At the HSE06 level, rhombohedral CdBe₅Se₆ [R3] shows a net magnetization of 0.00 μB per atom.

According to r²SCAN, rhombohedral Li₆VSe₄Br₃ [R3] has a bulk modulus B0 of 24 GPa.

At the strained cells' stresses (r²SCAN) level, orthorhombic PtI₂ [Pnnm] (temperature: 600, bands: hse06, carriers: electrons, doping: 19) shows an AMSET input longitudinal modulus of 18 GPa.

According to r²SCAN+U+rVV10, orthorhombic YCuO₃ [Pnma] has a bulk modulus B0 of 148 GPa.

At the r²SCAN+U level, tetragonal MnGe₂O₆ [P4₂/mnm] shows an elastic shear modulus of 144 GPa and a Young's modulus of 363 GPa.

According to r²SCAN, rhombohedral MgZn₃Ti₄O₁₂ [R3] has an elastic shear modulus of 80 GPa and a Young's modulus of 212 GPa.

According to r²SCAN, rock-salt SrTe has a ρ of 4.74 g/cm³, an energy relative to competing phases of -337 meV per atom and a cohesive energy of 4.07 eV per atom. Experiment gives it a density of 4.83 g/cm³ (rock-salt) and a cohesive energy of 660 kJ/mol, or 3.42 eV per atom (heats of formation).

At the r²SCAN level, Ba3HgAl2O5Te [P213] (temperature: 300) shows a highest directional κL at room temperature (r2SCAN) of 1.16 W/m·K, a mean κ_lat at room temperature with no phonon–isotope scattering (r2SCAN phonon BTE) of 1.17 W/m·K, a τ_4ph⁻¹/τ_tot⁻¹ for heat-carrying modes (r2SCAN-BTE, T = 300 K) of 5.0 %, a thermal-conductivity-weighted median phonon mean free path at room temperature from r2SCAN BTE calculations of 44.1 nm, a κ_lat along the a axis at room temperature from the phonon Boltzmann equation in r2SCAN of 1.16 W/m·K and a phonon thermal conductivity along b at room temperature from r²SCAN Boltzmann transport calculations of 1.16 W/m·K.

According to r²SCAN+rVV10, the (1 0 0) surface of orthorhombic LiMg₂AlO₄ [Cmmm] has a surface energy σ of 1.30 J/m².

According to r²SCAN, tetragonal Fe₄N [I4/mmm] has a ρ of 7.34 g/cm³, an energy relative to competing phases of 25 meV per atom, a cohesive energy of 4.75 eV per atom and a density of states at the Fermi level of 0.65 per eV per atom. Experiment gives Fe4N (E2_1 cubic, Pm-3m) a density of 7212 kg/m³.

According to r²SCAN, orthorhombic Cs₂ZrBi₂ [Ibam] has a formation energy per atom of -0.55 eV per atom.

According to r²SCAN+rVV10, tetragonal Ta₅AlSb₂ [I4/mcm] has a bulk modulus B0 of 195 GPa.

At the PBEsol level, the (101̄0) surface of hexagonal HfN [P6₃/mmc] shows a surface energy σ of 2.10 J/m².

According to HSE06+D3, orthorhombic BaMgHgSb₂ [Pnma] has a cell volume per atom of 29.6 Å³/atom.

At the r²SCAN level, cubic Ba₂HfTiO₆ [Fm3̄m] shows an elastic shear modulus of 112 GPa and a Young's modulus of 277 GPa.

According to Boltzmann equation in PET-MAD, on a structure that the potential relaxed and DFT didn't, monoclinic CdZnSb₄ [P2₁/c] (temperature: 300) has an average phonon thermal conductivity at room temperature from Boltzmann transport with an ML potential of 4.59 W/m·K, a κL along the highest-κL direction (BTE, MLIP, 300 K) of 5.46 W/m·K, a lattice thermal conductivity along the least conductive direction at room temperature (BTE, machine-learned potential) of 4.06 W/m·K, a κL anisotropy (max/min) at room temperature from the phonon BTE with an ML potential of 1.34, an average lattice thermal conductivity without isotope scattering at room temperature from the Boltzmann transport equation with a machine-learned interatomic potential of 4.62 W/m·K and an average fractional linewidth Γ/ω at room temperature from the phonon BTE with an ML potential of 1.17 %.

At the r²SCAN+rVV10 level, Ga19P7Se13 [Cm] shows a ρ of 4.78 g/cm³ and a cohesive energy of 3.61 eV per atom.

According to r²SCAN, tetragonal Na₂BaO [I4/mmm] has a cell volume per atom of 29.2 Å³/atom.

According to HSE06, monoclinic ZnAu₂SnS₄ [C2/m] has a calculated band gap Eg of 1.09 eV.

According to r²SCAN, the (112̄0) surface of rhombohedral ScAl₄N₅ [R3m] has a surface energy σ of 1.94 J/m².

According to r²SCAN, tetragonal Al₂SnSe [I4̄2d] has an elastic shear modulus of 28 GPa and a Young's modulus of 71 GPa.

At the r²SCAN level, Ag2SiS3 [Cmc21] shows a ρ of 4.42 g/cm³, an energy relative to competing phases of 12 meV per atom and a cohesive energy of 3.67 eV per atom. As measured, Ag2SiS3 (monoclinic, P21/c) has a density of 4.3988 g/cm³ (calculated from X-ray cell).

At the HSE06 level, hexagonal SnGe [P6₃mc] shows a cell volume per atom of 28.7 Å³/atom.

According to r²SCAN with independent particles and HSE06's gap, where absorption reaches 1 per μm, orthorhombic GaAlN₂ [Pmc2₁] (gap: HSE06, wavelength: 589, thickness: 500) has a photon energy at α = 1 × 10⁴ cm⁻¹ of 4.40 eV.

At the r²SCAN level, tetragonal Nb₃Tc₄Al₂ [I4/mmm] shows a bulk modulus B0 of 224 GPa.

According to r²SCAN+U, ZnNi4O8 [P63mc] has a cell volume per atom of 9.5 Å³/atom.

At the r²SCAN+rVV10 level, the (0 0 1) surface of tetragonal HfF₄ [I4/mmm] shows a surface energy σ of 0.35 J/m².

At the Boltzmann equation in PET-MAD, on a structure that the potential relaxed and DFT didn't level, rhombohedral Ca₂Pt₃O₈ [R3̄m] (temperature: 300) shows an average phonon thermal conductivity at room temperature from Boltzmann transport with an ML potential of 22.57 W/m·K, a κL along the highest-κL direction (BTE, MLIP, 300 K) of 26.73 W/m·K, a lattice thermal conductivity along the least conductive direction at room temperature (BTE, machine-learned potential) of 14.25 W/m·K, a κL anisotropy (max/min) at room temperature from the phonon BTE with an ML potential of 1.88, an average lattice thermal conductivity without isotope scattering at room temperature from the Boltzmann transport equation with a machine-learned interatomic potential of 22.80 W/m·K and an average fractional linewidth Γ/ω at room temperature from the phonon BTE with an ML potential of 0.75 %.

At the r²SCAN+U level, rhombohedral NiRhO₃ [R3̄] shows a bulk modulus B0 of 199 GPa.

According to r²SCAN, hexagonal RaNiO₃ [P6₃/mmc] (temperature: 300) has a c-axis κ_lat at room temperature from first-principles Boltzmann transport (r²SCAN) of 57.18 W/m·K.

At the r²SCAN+rVV10 level, orthorhombic CdBe₄Te₅ [Pma2] (non-spin-polarized) shows a formation energy per atom of -0.44 eV per atom.

According to r²SCAN, the (1 0 1̄) surface of monoclinic KBiP₂S₆ [P2₁] has a surface energy σ of 0.15 J/m².